{"formula": "trigonal PbCO3", "sg": "P3221", "experiment": "PbCO3 (cerussite, Pnma): formation enthalpy -699.2 kJ/mol (298.15 K)", "xc": "rev-vdW-DF2", "E_form [eV atom⁻¹]": -1.45}